Simulation summary

At the r2SCAN meta-GGA level, Co4AlSiO8 in F-43m shows a density of states within about 0.4 eV of the Fermi level of 0.413 states/eV per atom, a spin polarisation near the Fermi level of -99.95 % and a largest spin moment on one atom of 2.789 μB.

At the WC level, NbSiC2 in R3m shows a density of states within about 0.4 eV of the Fermi level of 0.389 states/eV per atom.